Computed values

Task: estimate the DFT (LDA) result for ordered Sc0.5Al0.5N in P3m1, no. 156.
Answer: theoretical widest gap near the Fermi level 3.236 eV and theoretical gap between filled and empty levels 3.236 eV

Q: What does EAM (force field) give for L10 PdPt in P4/mmm?
A: The shear modulus (Hill average) is 63.98 GPa, the Young's modulus (Hill average) is 177.8 GPa, the energy of mixing from Pd and Pt in the Fm-3m structure is 12.12 meV/atom, the Poisson's ratio (Hill average) is 0.390, the longitudinal speed of sound in a polycrystal is 4.566 km/s and the transverse speed of sound in a polycrystal is 1.941 km/s.

Q: What does r2SCAN+rVV10 give for CuRh2O4 in Fd-3m (remark: doubtful)?
A: The density of states within about 0.4 eV of the Fermi level is 0.569 states/eV per atom and the spin polarisation near the Fermi level is -55.97 %.

Task: estimate the DFT-PBE result for a (010)-oriented AlBN2 surface in Pmc21, no. 26 (15.0-Å-thick slab).
Answer: ionization potential 5.23 eV